Calculations on S migration by the interstitial mechanism in NiSi (Pnma) (at rest S takes a site of Ni and pushes that atom out) with r2SCAN+rVV10 on rescaled r2SCAN geometries (remark: not checked against measurements; the small cell strains the saddle, raising its energy; an unconverged hop may be higher; a lower path may have been missed) yield a diffusion barrier along [010] without ZPE correction of 1.46 eV and a migration energy Em along [010] including r2SCAN ZPE of 1.44 eV.